PBE+D3(BJ) predicts that PbMg (space group P4/mmm, #123) ((001) plane strained biaxially by +3.6%, remaining dimensions unchanged) (remark: doubtful) has an energy relative to the unstrained cell of 17.76 meV/atom.

LAK gives AlGa2As3 (space group P3m1, #156) (uniaxially strained by -1% along [11-20]) a calculated smallest direct gap of 1.614 eV.

PBEsol predicts that collapsed tetragonal Fe2LaAs2 has a lowest optical phonon at the zone centre (negative if imaginary) of 124.2 cm⁻¹.

PBE+D3(BJ) predicts that MgSbSe3 (space group R-3, #148) has a volume of 25.8 Å³/atom.